Within DFT (PBE), V4Co4SnSi3 (space group P-43m) is found to have a birefringence Δn (ne − no) of 0.000.